Mn at the Σ7 (0001) twist grain boundary in hcp Ru, substituting for Ru 1.1 Å from the boundary plane, one solute atom per 1.33 nm² by r2SCAN (remark: this method missed its lab check) → energy change on moving the solute from a substitutional site in bulk Ru to the segregation site -0.29 eV